crystal; space group; method; remark; relative energy of a competing Pmmn phase (this structure = 0) [eV atom⁻¹]
molybdenum triiodide; P6₃/mcm; rev-vdW-DF2; "has imaginary modes; open d shells are described poorly without a U"; 0.003